DFT results

Calculations on a Ga vacancy near the interface of SiO2 on the polar faces of GaN (5.9 Å into the GaN from interface 1, the Ga face, (0001), of GaN against SiO2, at a site bonded to 4 N) with HISS (remark: one site in one model; the defect moves or rebonds away from this site; not converged with the cell's size; an unsure charge correction; the same calculation in HSE06 missed its lab check) yield an effective Hubbard correlation energy U of the defect at charge +3 of 0.95 eV.

Calculations on O interstitial near the amorphous HfO2/amorphous In2O3 interface (1.4 Å from interface 1 in a-In2O3, coordinated by 2 In and 1 O in the +2 charge state and by 4 In in the -2 charge state) with hybrid DFT (HSE06) (remark: one site in one model; not converged with the cell's size; its depth differs with its charge; this method missed its lab check) yield an effective Hubbard correlation energy U of the defect at charge 0 of 1.42 eV.

Calculations on interstitial O near the SiO2/4H-SiC interfaces on both polar faces (0.6 Å past interface 2 into amorphous SiO2 on the 4H-SiC(000-1) C face, bonds to 2 Si when charged 0, to 2 Si when charged -2) with HISS (remark: one site in one model; includes a wider rearrangement of the stack; its rebonding leaves an atom further out short of a bond; the defect moves or rebonds away from this site; not converged with the cell's size; the same calculation in HSE06 missed its lab check) yield an effective Hubbard correlation energy U of the defect at charge -1 of -0.41 eV.

With HISS, we obtain for interstitial O near the interface of amorphous Al2O3 on bixbyite In2O3(001) (0.0 Å into the amorphous Al2O3 from interface 2, bonded to 1 Al + 1 In + 1 O at charge +2, bonded to 4 In at charge -2) (remark: one site in one model; not converged with the cell's size; the same calculation in HSE06 missed its lab check) an effective Hubbard correlation energy U of the defect at charge +1 of -0.85 eV.

With hybrid DFT (HSE06), we obtain for the hydrogen interstitial (H_i) in the vicinity of the Al2O3–4H-SiC(0001) interface (depth 0.4 Å in the amorphous Al2O3 from interface 2 with the C-face (000-1) 4H-SiC, bonds to 1 C when charged +1, to 1 C when charged -1) (remark: one site in one model; includes a wider rearrangement of the stack; the H stays a proton, with its electrons on the stack's own atoms; this method missed its lab check) an effective Hubbard correlation energy U of the defect at charge 0 of -3.85 eV.

Calculations on an N vacancy near the interface of Si3N4 on the polar faces of GaN (2.2 Å into the amorphous Si3N4 from interface 2, the N face, (000-1), of GaN against Si3N4, at a site bonded to 3 Si) with hybrid DFT (HSE06) (remark: one site in one model; its rebonding leaves an atom further out short of a bond; not converged with the cell's size; this method missed its lab check) yield an effective Hubbard correlation energy U of the defect at charge +1 of 2.28 eV.

With DFT (r2SCAN), we obtain for oxygen vacancy near the a-La2O3/a-SiO2 interface (site in the amorphous SiO2 film, 0.3 Å off interface 1, bonds to 2 lanthanum and 1 silicon) (remark: one site in one model; not converged with the cell's size; the same calculation in HSE06 missed its lab check) an effective Hubbard correlation energy U of the defect at charge +1 of -0.39 eV.

With DFT (r2SCAN), we obtain for an O vacancy near the interface of HfO2/SiO2 on Si(110) (in amorphous SiO2, 0.2 Å from interface 1 with the upper Si(110) face, site coordinated by 2 Si) (remark: one site in one model; not converged with the cell's size; the same calculation in HSE06 missed its lab check) an effective Hubbard correlation energy U of the defect at charge +1 of -2.69 eV and an effective Hubbard correlation energy U of the defect at charge -1 of -1.59 eV.

Calculations on an In vacancy near the interface of Al2O3 on In-terminated InP(001) (6.5 Å into the InP from interface 1, the upper cation-terminated (001) face of InP against Al2O3, at a site bonded to 4 P) with DFT (r2SCAN) (remark: one site in one model; the defect moves or rebonds away from this site; the same calculation in HSE06 missed its lab check) yield an effective Hubbard correlation energy U of the defect at charge -1 of -0.43 eV and an effective Hubbard correlation energy U of the defect at charge -2 of 0.14 eV.

Calculations on a Ga vacancy near the Al2SiO5/GaN(0001) interface (4.1 Å deep in GaN from interface 2, the N-polar (000-1) face of GaN in contact with Al2SiO5, 4-fold N coordinated) with DFT (r2SCAN) (remark: one site in one model; a nearby site is lower; a lower state of another sort isn't counted; the same calculation in HSE06 missed its lab check) yield an effective Hubbard correlation energy U of the defect at charge -2 of 0.39 eV.

With hybrid DFT (HSE06), we obtain for a single oxygen vacancy near the interface between (100)-oriented orthorhombic Hf0.5Zr0.5O2 and the amorphous Al2O3 beneath it (distance to interface 1 = 1.3 Å, in a-Al2O3, Al coordination number 3) (remark: one site in one model; includes a wider rearrangement of the stack; not converged with the cell's size; a lower structure may be missing; this method missed its lab check) an effective Hubbard correlation energy U of the defect at charge +1 of -1.08 eV.

Calculations on As-on-Al substitution close to the Al2O3/In0.5Ga0.5As(001) interface, In0.5Ga0.5As cation-terminated (2.1 Å into the amorphous Al2O3 from interface 1, the upper cation-terminated (001) face of In0.5Ga0.5As against Al2O3, at a site bonded to 6 O) with HISS (remark: one site in one model; includes a wider rearrangement of the stack; not converged with the cell's size; the same calculation in HSE06 missed its lab check) yield an effective Hubbard correlation energy U of the defect at charge +1 of -1.90 eV.

Calculations on V_O near the interfaces of SiO2 on polar-terminated Al0.25Ga0.75N (3.6 Å on the a-SiO2 side of interface 1, Al0.25Ga0.75N(0001) metal face, site bonded to 2 Si atoms) with hybrid DFT (HSE06) (remark: one site in one model; this method missed its lab check) yield an effective Hubbard correlation energy U of the defect at charge +1 of 0.49 eV.

With TASK, we obtain for N on O's site near the interface of amorphous HfO2 on amorphous InGa3Zn2O8 (1.1 Å into the amorphous HfO2 from interface 1, at a site bonded to 3 Hf) (remark: one site in one model; includes a wider rearrangement of the stack; not converged with the cell's size; the same calculation in HSE06 missed its lab check) an effective Hubbard correlation energy U of the defect at charge +4 of 0.29 eV, an effective Hubbard correlation energy U of the defect at charge +3 of 0.27 eV, an effective Hubbard correlation energy U of the defect at charge +2 of -0.73 eV, an effective Hubbard correlation energy U of the defect at charge +1 of 0.42 eV and an effective Hubbard correlation energy U of the defect at charge 0 of -0.49 eV.